1. orthorhombic W₂C₃ in Imm2: r²SCAN E_form 0.73 eV atom⁻¹
2. tetragonal ZnTi₂Zr₃ in P4/mmm: HSE average DOS within approximately ±0.2 eV of the Fermi level 0.975 states/eV per atom